First-principles data

r2SCAN run on amorphous-phase InGaZnO4, Zn atom (neighbours O at 1.97, 2.00, 2.05 and 2.11 Å; nearest metal In at 2.98 Å; 1.86 Å from the defect) at an O vacancy (charge +2; the missing O was bonded to 1 In, 1 Ga and 2 Zn; nearest metals Zn at 1.9 Å, Ga at 2.4 Å, Zn at 2.5 Å, In at 2.6 Å and Ga at 3.4 Å) (remark: not checked against measurements; a learned potential made the glass; includes a lasting rearrangement of the glass; without the cell's charged background, about 0.2 eV higher per unit of positive charge; with the core hole its sign may differ) finished: Zn 1s BE shift (initial state only) vs. mean Zn BE of the defect-free film = 0.43 eV, Zn 1s binding energy shift without final-state effects, relative to the same atom in the absence of the defect = 0.65 eV
r2SCAN run on amorphous In-Zn oxide (In:Zn = 1:3), Zn atom (bonded to 4 O; 2.41 Å from the defect) at interstitial H (charge +1; as a hydroxyl; nearest metals Zn at 2.1 Å, Zn at 2.4 Å, In at 2.6 Å, In at 2.7 Å and Zn at 2.7 Å) (remark: not checked against measurements; a learned potential made the glass; includes a lasting rearrangement of the glass; without the cell's charged background, about 0.2 eV higher per unit of positive charge; with the core hole its sign may differ) finished: Zn 1s BE shift (initial state only) vs. mean Zn BE of the defect-free film = 0.17 eV, Zn 1s binding energy shift without final-state effects, relative to the same atom in the absence of the defect = 0.32 eV
r2SCAN run on indium zinc oxide (amorphous, 1 In per 1 Zn), Zn atom (bonded to 4 O; 2.55 Å from the defect) at interstitial H (charge -1; as H on metal; nearest metals Zn at 1.7 Å, In at 1.9 Å, Zn at 2.5 Å, Zn at 3.2 Å and In at 3.3 Å) (remark: not checked against measurements; a learned potential made the glass; usually not the lowest form at this charge; without the cell's charged background, about 0.2 eV higher per unit of positive charge; with the core hole its sign may differ) finished: Zn 1s BE shift (initial state only) vs. mean Zn BE of the defect-free film = -0.16 eV, Zn 1s binding energy shift without final-state effects, relative to the same atom in the absence of the defect = 0.00 eV
r2SCAN run on gallium zinc oxide (amorphous, 1 Ga per 5 Zn), Zn atom (bonded to 4 O; to 3 O without the defect; 2.67 Å from the defect) at an O vacancy (charge +2; the missing O was bonded to 1 Ga and 2 Zn; nearest metals Zn at 2.3 Å, Zn at 2.6 Å, Zn at 2.7 Å, Zn at 2.7 Å and Ga at 3.1 Å) (remark: not checked against measurements; a learned potential made the glass; includes a lasting rearrangement of the glass; without the cell's charged background, about 0.2 eV higher per unit of positive charge; with the core hole its sign may differ) finished: Zn 1s BE shift (initial state only) vs. mean Zn BE of the defect-free film = 0.95 eV, Zn 1s binding energy shift without final-state effects, relative to the same atom in the absence of the defect = -0.29 eV